{"formula": "SrTa2O6", "sg": "Pbam", "xc": "r²SCAN", "ρ [g/cm3]": 7.54, "energy relative to competing phases [meV per atom]": 25, "cohesive energy [eV/atom]": 7.13}